First-principles data

Formula & System & Theory & Remark & CQ(⁶⁷Zn) [MHz] & Integrated spin magnetization in the atom's Voronoi volume [electrons] \\
\hline
ZnO & O monovacancy, charge +1, spin 1/2, about C3v symmetry, nucleus: Zn with 4 O at 1.96 to 2.00 Å, 3.17 Å from the atom with the most spin, mean of 6 alike & PBEsol on HSE06 geometries & this charge is never the stable one & 4.47 & 0.004 \\